We ran r²SCAN on a Ga atom (bonded to 6 O at 1.87 to 2.33 Å) in amorphous ternary oxide containing indium and gallium in a mole ratio of 1 to 1 (undefected host, quenched structure no. 4) (remark: such values missed their lab check; a learned potential made the glass; the sign means little, as η is near 1) and found that its quadrupole interaction constant C_Q of the ⁷¹Ga nucleus is 15.3 MHz and its asymmetry parameter η of the electric field gradient tensor is 0.91.
We ran HSE06 on r2SCAN geometries on a Ga atom (bonded to 4 O; to 5 O without the defect; 2.30 Å from the defect) at an O vacancy (charge 0; the missing O was bonded to 3 Ga; nearest metals Ga at 1.6 Å, Ga at 1.6 Å, Ga at 2.3 Å, Ga at 3.3 Å and Ga at 3.7 Å) in amorphous Ga-Zn oxide (Ga:Zn = 5:1) (remark: such values missed their lab check; a learned potential made the glass) and found that its quadrupole interaction constant C_Q of the ⁷¹Ga nucleus is 26.0 MHz.
When a Ga atom (bonded to 4 O at 1.84 to 1.87 Å) in non-crystalline In–Ga–Zn oxide with [In]:[Ga]:[Zn] = 1:3:2 (undefected host, quenched structure no. 1) is calculated with LAK on r2SCAN geometries (remark: such values missed their lab check; a learned potential made the glass; the sign means little, as η is near 1), the quadrupole interaction constant C_Q of the ⁷¹Ga nucleus is -17.2 MHz.
When a Ga atom (neighbours O at 1.85, 1.92, 1.93 and 2.03 Å; H at 1.67 Å; nearest metal Zn at 2.84 Å; 1.67 Å from the defect) at interstitial H (charge -1; as H on metal; nearest metals Ga at 1.7 Å, Zn at 1.7 Å, Ga at 2.5 Å, Zn at 2.7 Å and Ga at 3.0 Å) in non-crystalline In–Ga–Zn oxide with [In]:[Ga]:[Zn] = 1:2:1 is calculated with r²SCAN (remark: such values missed their lab check; a learned potential made the glass; usually not the lowest form at this charge; includes a lasting rearrangement of the glass), the quadrupole interaction constant C_Q of the ⁷¹Ga nucleus is -9.1 MHz and the asymmetry parameter η of the electric field gradient tensor is 0.13.
When a Ga atom (bonded to 4 O; 3.52 Å from the defect) at an O vacancy holding two H (charge +2; as one H on metal and a hydroxyl; the missing O was bonded to 4 In; nearest metals In at 2.0 Å, In at 2.2 Å, In at 2.3 Å, In at 2.5 Å and Ga at 3.5 Å) in non-crystalline In–Ga–Zn oxide with [In]:[Ga]:[Zn] = 3:1:2 is calculated with LAK on r2SCAN geometries (remark: such values missed their lab check; a learned potential made the glass; includes a lasting rearrangement of the glass), the quadrupole interaction constant C_Q of the ⁷¹Ga nucleus is 25.3 MHz.
We ran HSE06 on r2SCAN geometries on a Ga atom (bonded to 5 O; to 4 O without the defect; 3.95 Å from the defect) at an O vacancy holding two H (charge +2; as one H on metal and a hydroxyl; the missing O was bonded to 1 In, 1 Ga and 2 Zn; nearest metals Ga at 1.8 Å, Zn at 2.1 Å, In at 2.5 Å, Zn at 2.9 Å and Zn at 3.5 Å) in non-crystalline In–Ga–Zn oxide with [In]:[Ga]:[Zn] = 4:2:3 (remark: such values missed their lab check; a learned potential made the glass) and found that its quadrupole interaction constant C_Q of the ⁷¹Ga nucleus is -17.0 MHz.
We ran r²SCAN on a Ga atom (bonded to 4 O at 1.82 to 1.87 Å) (the 2nd highest in coupling of 3 such) in amorphous InGaZnO4 of low density (5.53 g/cm³) (defect-free, quenched sample 1) (remark: such values missed their lab check; a learned potential made the glass) and found that its quadrupole interaction constant C_Q of the ⁷¹Ga nucleus is 12.8 MHz and its asymmetry parameter η of the electric field gradient tensor is 0.65.
When a Ga atom (bonded to 4 O; 3.80 Å from the defect) at interstitial H (charge +1; as a hydroxyl; nearest metals Zn at 2.4 Å, Zn at 2.6 Å, In at 2.7 Å, In at 2.7 Å and In at 2.8 Å) in amorphous In-Ga-Zn oxide (In:Ga:Zn = 2:2:1) is calculated with LAK on r2SCAN geometries (remark: such values missed their lab check; a learned potential made the glass; the sign means little, as η is near 1), the quadrupole interaction constant C_Q of the ⁷¹Ga nucleus is 10.0 MHz.
We ran r²SCAN on a Ga atom (bonded to 5 O; 3.89 Å from the defect) at an O vacancy (charge +2; the missing O was bonded to 3 In and 1 Ga; nearest metals Ga at 2.1 Å, In at 2.2 Å, In at 2.6 Å, In at 2.6 Å and Ga at 3.3 Å) in amorphous ternary oxide containing indium and gallium in a mole ratio of 2 to 1 (remark: such values missed their lab check; a learned potential made the glass) and found that its quadrupole interaction constant C_Q of the ⁷¹Ga nucleus is 11.8 MHz and its asymmetry parameter η of the electric field gradient tensor is 0.48.
When a Ga atom (bonded to 4 O at 1.83 to 1.91 Å) in non-crystalline In–Ga–Zn oxide with [In]:[Ga]:[Zn] = 1:1:4 (undefected host, quenched structure no. 4) is calculated with r2SCAN with semicore states (remark: such values missed their lab check; a learned potential made the glass), the quadrupole interaction constant C_Q of the ⁷¹Ga nucleus is 26.5 MHz.
When a Ga atom (bonded to 4 O; 3.68 Å from the defect) at an O vacancy holding two H (charge +2; as one H on metal and a hydroxyl; the missing O was bonded to 2 Ga and 1 Zn; nearest metals Ga at 1.8 Å, Ga at 1.9 Å, Zn at 2.3 Å, Zn at 2.7 Å and Zn at 3.6 Å) in amorphous Ga-Zn oxide (Ga:Zn = 1:2) is calculated with HSE06 on r2SCAN geometries (remark: such values missed their lab check; a learned potential made the glass), the quadrupole interaction constant C_Q of the ⁷¹Ga nucleus is 14.8 MHz.
When a Ga atom (bonded to 5 O; 3.46 Å from the defect) at an O vacancy holding one H (charge -1; as H on metal; the missing O was bonded to 2 In and 2 Ga; nearest metals In at 2.0 Å, In at 2.3 Å, Ga at 2.3 Å, Ga at 2.3 Å and In at 2.9 Å) in non-crystalline In–Ga–Zn oxide with [In]:[Ga]:[Zn] = 3:2:1 is calculated with r²SCAN (remark: such values missed their lab check; a learned potential made the glass; it may ionize in a larger cell; metals trap two of the electrons, and in HSE06 such forms are almost never as stable as charge +1; the sign means little, as η is near 1), the quadrupole interaction constant C_Q of the ⁷¹Ga nucleus is 16.4 MHz and the asymmetry parameter η of the electric field gradient tensor is 0.91.
We ran HSE06 on r2SCAN geometries on a Ga atom (bonded to 4 O; 2.48 Å from the defect) at interstitial H (charge -1; as a hydroxyl; nearest metals Ga at 2.5 Å, Ga at 2.5 Å, Zn at 2.5 Å, Zn at 2.6 Å and Zn at 2.8 Å) in amorphous ternary oxide containing gallium and zinc in a mole ratio of 1 to 1 (remark: such values missed their lab check; a learned potential made the glass; metals trap two of the electrons, and in HSE06 such forms are almost never as stable as charge +1) and found that its quadrupole interaction constant C_Q of the ⁷¹Ga nucleus is -19.3 MHz.
When a Ga atom (bonded to 4 O; 3.54 Å from the defect) at interstitial H (charge +1; as a hydroxyl; nearest metals In at 2.4 Å, In at 2.5 Å, Ga at 2.6 Å, In at 2.8 Å and In at 3.0 Å) in non-crystalline In–Ga–Zn oxide with [In]:[Ga]:[Zn] = 2:1:1 is calculated with r²SCAN (remark: such values missed their lab check; a learned potential made the glass), the quadrupole interaction constant C_Q of the ⁷¹Ga nucleus is 16.4 MHz and the asymmetry parameter η of the electric field gradient tensor is 0.40.
When a Ga atom (bonded to 4 O; 3.71 Å from the defect) at an O vacancy (charge 0; the missing O was bonded to 3 In; nearest metals In at 1.8 Å, In at 1.9 Å, In at 2.5 Å, In at 3.2 Å and Zn at 3.5 Å) in amorphous In-Ga-Zn oxide (In:Ga:Zn = 2:1:2) is calculated with LAK on r2SCAN geometries (remark: such values missed their lab check; a learned potential made the glass), the quadrupole interaction constant C_Q of the ⁷¹Ga nucleus is -18.1 MHz.
When a Ga atom (bonded to 5 O; 3.97 Å from the defect) at an O vacancy holding two H (charge 0; as two H on metals; the missing O was bonded to 1 In and 2 Ga; nearest metals Ga at 1.8 Å, In at 2.1 Å, Ga at 2.5 Å, Zn at 3.3 Å and Ga at 3.4 Å) in amorphous In-Ga-Zn oxide (In:Ga:Zn = 2:3:1) is calculated with LAK on r2SCAN geometries (remark: such values missed their lab check; a learned potential made the glass), the quadrupole interaction constant C_Q of the ⁷¹Ga nucleus is 15.6 MHz.
When a Ga atom (bonded to 5 O at 1.89 to 2.02 Å) in amorphous ternary oxide containing indium and gallium in a mole ratio of 1 to 2 (undefected host, quenched structure no. 1) is calculated with r2SCAN with semicore states (remark: such values missed their lab check; a learned potential made the glass), the quadrupole interaction constant C_Q of the ⁷¹Ga nucleus is 18.5 MHz.
We ran r2SCAN with semicore states on a Ga atom (bonded to 4 O at 1.81 to 1.86 Å) in non-crystalline Ga2O3 (undefected host, quenched structure no. 3) (remark: such values missed their lab check; a learned potential made the glass; the sign means little, as η is near 1) and found that its quadrupole interaction constant C_Q of the ⁷¹Ga nucleus is 18.6 MHz.
We ran LAK on r2SCAN geometries on a Ga atom (bonded to 4 O; 2.41 Å from the defect) at an O vacancy holding one H (charge +1; as H on metal; the missing O was bonded to 3 Ga; nearest metals Ga at 1.9 Å, Ga at 2.4 Å, Ga at 2.6 Å, Ga at 3.0 Å and Zn at 3.3 Å) in amorphous ternary oxide containing gallium and zinc in a mole ratio of 2 to 1 (remark: such values missed their lab check; a learned potential made the glass; includes a lasting rearrangement of the glass) and found that its quadrupole interaction constant C_Q of the ⁷¹Ga nucleus is 28.0 MHz.
When a Ga atom (bonded to 4 O at 1.83 to 1.92 Å) in amorphous In-Ga-Zn oxide (In:Ga:Zn = 4:1:1) (defect-free, quenched sample 4) is calculated with r²SCAN (remark: such values missed their lab check; a learned potential made the glass), the quadrupole interaction constant C_Q of the ⁷¹Ga nucleus is 27.5 MHz and the asymmetry parameter η of the electric field gradient tensor is 0.40.